Simulation summary

Task: estimate the PET-OMat-S (machine-learned potential) result for ZnNiPd2Sc4 (space group R-3m).
Answer: elastic tensor component C44 26.85 GPa, νH 0.353, polycrystalline P-wave velocity 4.816 km s⁻¹, polycrystalline transverse sound velocity 2.296 km s⁻¹ and Debye temperature from elastic wave velocities 294.4 K

Q: What does GFN1-xTB (tight binding) give for NaGe6 (space group Cmcm) (remark: doubtful: it relaxed to a cell whose proportions differ from the given one's by over 8%)?
A: The volume is 22.8 Å^3/atom.

Task: estimate the r2SCAN+D3(BJ) result for a two-dimensional crystal of TiZr2Te6 (space group C2/m) (1 layer).
Answer: mean density of states in a window of roughly ±0.2 eV centred on EF 0.304 states/eV per atom

Task: estimate the hybrid DFT (HSE06) result for an Ir-for-Ge substitution (Ir(Ge)) in Co7Ti4Ge6 (space group Im-3m) (1 in 12).
Answer: mean density of states in a window of roughly ±0.4 eV centred on EF 0.259 states/eV per atom

Task: estimate the PET-MAD-S 1.6 (machine-learned potential) result for a neutral vacancy on the Ba sublattice (V(Ba)) (20-fold site) in Cu2Pt7Ba3 (space group R-3m) (36-atom cell, from the pure elements).
Answer: formation energy 4.10 eV

Q: What does r2SCAN+D4 give for the (010) surface of Hg2Zn2STe3 (space group Cm) (8.7 Å film)?
A: The electron affinity is 4.04 eV.

Task: estimate the optB88-vdW result for Hf substituting for Zr in Zr4CoAg (space group P4/mcc) (1 in 16) (remark: doubtful: it includes the strain energy of another functional's geometry).
Answer: energy of substitution 0.00 eV

Q: What does PET-OMat-S (machine-learned potential) give for a neutral vacancy on the Cu sublattice (V(Cu)) in BiZnCu (space group F-43m) (24-atom cell, from the pure elements)?
A: The formation energy is -0.25 eV.

Task: estimate the DFT (r2SCAN) result for AgBaSb (space group I4_1md).
Answer: a-axis length 4.797 Å, cell length c 16.75 Å, calculated density 6.323 g/cm³, average nearest-neighbour interatomic distance 3.072 Å and minimum atomic pair distance r_min 2.776 Å

Task: estimate the HISS result for a Ca-for-Mg substitution (Ca(Mg)) in In7Mg (space group Fm-3m) (1 in 4) (remark: doubtful).
Answer: mean density of states in a window of roughly ±0.4 eV centred on EF 0.457 states/eV per atom

Q: What does MACE-MPA-0 (machine-learned potential) give for Nb8W2Mo (space group C2/m)?
A: The lowest q = 0 optical phonon frequency ν_opt (minus sign if imaginary) is 117.5 cm^-1.

Task: estimate the hybrid DFT (HSE06) result for the (11-20) surface of ScVO3 (space group R-3) (10.3 Å film).
Answer: ionisation energy 4.25 eV

Task: estimate the DFT (LDA) result for a PtRh2(1 0 0) slab (space group Pnma) (10.8 Å film).
Answer: mean density of states in a window of roughly ±0.2 eV centred on EF 1.796 states/eV per atom

Q: What does vdW-DF2 give for a Pt4La3Ge2(0 1 0) slab (space group C2/m) (8.6 Å film)?
A: The vacuum work function is 4.07 eV.

Q: What does MS1 give for a (001) film of Mg4PdBi (about 10 Å thick (on the ordered crystal's own axes))?
A: The vacuum work function is 3.68 eV.

Task: estimate the vdW-DF2 result for a neutral Ga self-interstitial (Ga(i)) in Ga4TeSe3 (space group P2_1/m) (32-atom cell, from the pure elements) (remark: doubtful: it includes the strain energy of another functional's geometry).
Answer: formation energy 1.61 eV